DFT results

decomposition of surface-bound SiCl4 to surface-bound SiCl3 and chlorine adatom on Ni(111) / r2SCAN+rVV10//rev-vdW-DF2 (remark: the same calculation in rev-vdW-DF2 missed its lab check) / activation barrier from the adsorbed reactant: 0.33 eV / energy of the transition state relative to the gas-phase reactant: -0.24 eV
the reaction SiCl2OCH(CH3)2* → CH3CH(CH3)O* + SiCl2* on Si/Ti-terminated C54-TiSi2(131) (axes a < b < c) / RPBE//rev-vdW-DF2 (remark: the saddle has no imaginary mode on a rigid slab; the barrier may be too low, as DFT didn't follow the whole path) / activation barrier from the adsorbed reactant: 0.48 eV
decomposition of surface-bound H2O to surface-bound OH and hydrogen adatom on Ir(100) / rev-vdW-DF2 (remark: this method missed its lab check) / activation barrier from the adsorbed reactant: 0.70 eV / energy of the transition state relative to the gas-phase reactant: 0.14 eV
cyclo[C(CH3)(SiI)CHCHCHCH](ads) → cyclo[C(CH3)(Si)CHCHCHCH](ads) + I(ads) on Si-terminated ZrSi2(021), axes ordered c < a < b / optB88-vdW//rev-vdW-DF2 (remark: the same calculation in rev-vdW-DF2 missed its lab check) / activation barrier from the adsorbed reactant: 0.16 eV
reaction CoCp(CO)2* → CoCp(CO)* + CO* on Si-terminated CoSi2(111) precovered with 6.1 Co per nm², lateral cell area: 1.49 nm² / r2SCAN+rVV10//rev-vdW-DF2 (remark: the same calculation in rev-vdW-DF2 missed its lab check on clean surfaces' barriers; may include the slab's own magnetism; an adsorbed state may be short-lived; it may split as it lands) / activation barrier from the adsorbed reactant: 0.05 eV
reaction CHC* → CH* + C* on Mo/Si-terminated tetragonal MoSi2(110) / r2SCAN+rVV10//rev-vdW-DF2 (remark: the same calculation in rev-vdW-DF2 missed its lab check) / activation barrier from the adsorbed reactant: 1.09 eV
surface step Ru(acac)3* → Ru(acac)2* + acac* on a slab of Ru(0001) carrying 5.7 preadsorbed NH per nm², 1.59 nm² cell, acac: acetylacetonate / r2SCAN+rVV10//rev-vdW-DF2 (remark: the same calculation in rev-vdW-DF2 missed its lab check on clean surfaces' barriers; the barrier may be far too high, as the path may not begin at the reactant's lowest pose; DFT didn't follow the whole path) / activation barrier from the adsorbed reactant: 0.89 eV
elementary step MoO2I2* → MoOI2* + O* on CO-covered Mo(110) with 10.7 preadsorbed CO per nm², lateral cell area: 1.12 nm² / RPBE//rev-vdW-DF2 (remark: the layer rearranges into a higher form than its reference, and a lower one may exist; the saddle has no imaginary mode on a rigid slab; the reactant is unbound in this method, so this means little) / activation barrier from the adsorbed reactant: 0.73 eV
reaction SiH3CH3* → CH3* + SiH3* on Si-terminated IrSi(011) (axes b < a < c) precovered with 4.4 PF3 per nm², lateral cell area: 1.57 nm² / r2SCAN+rVV10//rev-vdW-DF2 (remark: the same calculation in rev-vdW-DF2 missed its lab check on clean surfaces' barriers) / activation barrier from the adsorbed reactant: 1.66 eV / energy of the transition state relative to the gas-phase reactant: 1.36 eV / energy of the transition state less that on the clean surface, both relative to the gas: 0.35 eV
SiHCl3(ad) → SiHCl2(ad) + Cl(ad) on Ni/Si-terminated NiSi(111) precovered with CO at 8.6 × 10¹⁴ cm⁻², lateral cell area: 1.16 nm² / RPBE//rev-vdW-DF2 (remark: the surface itself rearranges; the barrier may be too high, as the path starts above the reactants' lowest state; the layer rearranges into a higher form than its reference, and a lower one may exist; further bonds break past the saddle; the reactant is unbound in this method, so this means little) / activation barrier from the adsorbed reactant: 3.31 eV
the reaction cyclo[CH(SiCl2)CHCHCHCH]* → cyclo[CH(SiCl)CHCHCHCH]* + Cl* on Si-terminated HfSi(210) (axes b < c < a) / RPBE//rev-vdW-DF2 / activation barrier from the adsorbed reactant: 0.04 eV
reaction Me-amd* → CH3NC(CH3)NCH2* + H* on Al-terminated NiAl(100), Me-amd: N,N'-dimethylacetamidinate / rev-vdW-DF2 (remark: this method missed its lab check) / activation barrier from the adsorbed reactant: 0.69 eV
H2(ads) → 2 H(ads) on Si-terminated tetragonal WSi2(112), O precoverage 12.1 nm⁻², lateral cell area: 1.24 nm² / r2SCAN+rVV10//rev-vdW-DF2 (remark: the same calculation in rev-vdW-DF2 missed its lab check on clean surfaces' barriers; the surface itself rearranges; the barrier may be too high, as the path starts above the reactants' lowest state; the layer rearranges into a higher form than its reference, and a lower one may exist; may include a further rebuilding of the surface) / activation barrier from the adsorbed reactant: 0.72 eV
SiH3Cl* dissociation into SiH2Cl* and H* on Si-terminated NbSi2(10-12) with 6.5 preadsorbed Br atoms per nm², lateral cell area: 1.53 nm² / RPBE//rev-vdW-DF2 (remark: the surface itself rearranges; the layer rearranges into a higher form than its reference, and a lower one may exist; getting through the layer probably has a higher barrier; the reactant is unbound in this method, so this means little) / activation barrier from the adsorbed reactant: 1.37 eV
reaction NiCp(NO)* → Ni(NO)* + (Cp)* on Ni-terminated δ-Ni2Si(100) (axes b < a < c) precovered with 4.8 I per nm², lateral cell area: 1.05 nm² / optB88-vdW//rev-vdW-DF2 (remark: the same calculation in rev-vdW-DF2 missed its lab check on clean surfaces' barriers; the saddle has no imaginary mode on a rigid slab) / activation barrier from the adsorbed reactant: 0.83 eV / energy of the transition state relative to the gas-phase reactant: -0.67 eV
splitting of surface-bound HCOOH into surface-bound HCOO and one hydrogen adatom on rhodium (211) precovered with methylcyclopentadienyl at an areal density of 1.7 nm⁻², lateral cell area: 1.78 nm² / r2SCAN+rVV10//rev-vdW-DF2 (remark: the same calculation in rev-vdW-DF2 missed its lab check on clean surfaces' barriers; the layer has a lower arrangement that the search missed; the slab's lower magnetic state isn't used) / activation barrier from the adsorbed reactant: 0.24 eV / reverse activation barrier from the separately adsorbed products: 1.37 eV
the reaction Hf(HF)NF3* → HfNF3* + HF* on Hf/N-terminated HfN(100) / r2SCAN+rVV10//rev-vdW-DF2 (remark: the same calculation in rev-vdW-DF2 missed its lab check; freeing the products takes more than this barrier; a reactant or product has no intact minimum) / activation barrier from the adsorbed reactant: 0.54 eV
SiH3Cl* dissociation into SiH2Cl* and H* on Si-terminated Mo3Si(110) with 17.0 preadsorbed O atoms per nm², lateral cell area: 1.35 nm² / optB88-vdW//rev-vdW-DF2 (remark: the same calculation in rev-vdW-DF2 missed its lab check on clean surfaces' barriers; the surface itself rearranges; the layer rearranges into a lower form than its reference; it may split as it lands; the layer has a lower arrangement that the search missed; counts from the reactant's rearranged layer; the top may be too high, as its layer is in a higher form than the reactant's; the search may have missed a lower arrangement of the layer; may include a further rebuilding of the surface; only an estimate, as no saddle converged) / activation barrier from the adsorbed reactant: 4.34 eV
reaction ZrCpCl2* → ZrCpCl* + Cl* on Al-terminated D023-ZrAl3(110) / rev-vdW-DF2 (remark: this method missed its lab check) / activation barrier from the adsorbed reactant: 0.39 eV
reaction CH4* → CH3* + H* on Al/Ir-terminated IrAl(110) precovered with 7.8 CH3 per nm², lateral cell area: 1.02 nm² / r2SCAN+rVV10//rev-vdW-DF2 (remark: the same calculation in rev-vdW-DF2 missed its lab check on clean surfaces' barriers; the barrier may be too high, as the path starts above the reactants' lowest state) / activation barrier from the adsorbed reactant: 1.58 eV / reverse activation barrier from the separately adsorbed products: 0.73 eV / energy of the transition state relative to the gas-phase reactant: 1.46 eV / energy of the transition state less that on the clean surface, both relative to the gas: 1.07 eV
the reaction C2H2* → 2 CH* on Al/Co-terminated CoAl(110) precovered with 4.4 CO per nm², 0.91 nm² cell / RPBE//rev-vdW-DF2 / activation barrier from the adsorbed reactant: 1.93 eV / reverse activation barrier from the separately adsorbed products: 1.15 eV / energy of the transition state less that on the clean surface, both relative to the gas: 0.41 eV
reaction Mo(cyclo[CCHCHCHCH])(Cp)* → Mo(Cp)* + cyclo[CCHCHCHCH]* on Mo/N-terminated β-Mo2N(001) / optB88-vdW//rev-vdW-DF2 (remark: the same calculation in rev-vdW-DF2 missed its lab check; an adsorbate's ring lies on the surface, and has nearly left its metal; the saddle has no imaginary mode on a rigid slab; the barrier may be too low, as DFT didn't follow the whole path; the barrier may be far too high, as the path may not begin at the reactant's lowest pose) / activation barrier from the adsorbed reactant: 1.24 eV
the reaction Si3H8* → SiH3SiHSiH3* + H* on Si-terminated PtSi(011) (axes b < a < c) precovered with 3.8 CH3 per nm², 1.58 nm² cell / rev-vdW-DF2 (remark: this method missed its lab check on clean surfaces' barriers) / activation barrier from the adsorbed reactant: 0.21 eV / reverse activation barrier from the separately adsorbed products: 1.54 eV / energy of the transition state relative to the gas-phase reactant: -0.32 eV / energy of the transition state less that on the clean surface, both relative to the gas: 0.01 eV
the reaction CH3CH2I* → CH3CHI* + H* on Pt(111) / RPBE//rev-vdW-DF2 / activation barrier from the adsorbed reactant: 1.17 eV / energy of the transition state relative to the gas-phase reactant: 1.01 eV
reaction Ta(NH3)Cp(CO)2* → Ta(NH2)Cp(CO)2* + H* on N-terminated ε-TaN(10-11) / RPBE//rev-vdW-DF2 (remark: a bond is so stretched that an adsorbate may be little more than its pieces; a pose with a barely broken bond is lower) / activation barrier from the adsorbed reactant: 0.84 eV
reaction AlH(CH3)2* → Al(CH3)2* + H* on Al-terminated γ-TiAl(110) precovered with 7.3 Br per nm², lateral cell area: 1.37 nm² / optB88-vdW//rev-vdW-DF2 (remark: the same calculation in rev-vdW-DF2 missed its lab check on clean surfaces' barriers; the surface itself rearranges; the layer has a lower arrangement that the search missed; the barrier may be too high, as the path starts above the reactants' lowest state; the saddle has no imaginary mode on a rigid slab; may include a further rebuilding of the surface) / activation barrier from the adsorbed reactant: 1.16 eV
the reaction Ti(CH3)Cl3* → TiCl3* + CH3* on Si/Ti-terminated Ti5Si3(0001) / rev-vdW-DF2 (remark: this method missed its lab check; the program warned about an electronic state; a stray imaginary mode, so a lower structure may lie near; it probably has a faster way to split) / activation barrier from the adsorbed reactant: 0.21 eV
the reaction Al(C2H5)2(acac)* → Al(C2H5)2* + acac* on Al/Cu-terminated θ-CuAl2(101), acac: acetylacetonate / optB88-vdW//rev-vdW-DF2 (remark: the same calculation in rev-vdW-DF2 missed its lab check; the barrier may be far too high, as the path may not begin at the reactant's lowest pose; DFT didn't follow the whole path) / activation barrier from the adsorbed reactant: 0.75 eV / energy of the transition state relative to the gas-phase reactant: -0.64 eV
*SiHBr2 → *SiBr2 + *H on Mo5Si3(110) (Si-terminated) / RPBE//rev-vdW-DF2 / activation barrier from the adsorbed reactant: 0.72 eV
the reaction H2* → 2 H* on Al/Sc-terminated Al3Sc(111) precovered with 8.6 Cl per nm², 1.16 nm² cell / RPBE//rev-vdW-DF2 / activation barrier from the adsorbed reactant: 0.90 eV / reverse activation barrier from the separately adsorbed products: 1.16 eV / energy of the transition state relative to the gas-phase reactant: 0.92 eV
the reaction CHCHCHCHCHC* → CHCCHCHCHC* + H* on Al/Ru-terminated RuAl(110) / rev-vdW-DF2 (remark: this method missed its lab check) / activation barrier from the adsorbed reactant: 0.60 eV
reaction Si(CH3)3(OCH(CH2N(CH3)2)(CH3))* → dmap* + Si(CH3)3* on Cu(111), dmap: 1-dimethylamino-2-propoxide / rev-vdW-DF2 (remark: this method missed its lab check) / activation barrier from the adsorbed reactant: 1.61 eV / energy of the transition state relative to the gas-phase reactant: 0.67 eV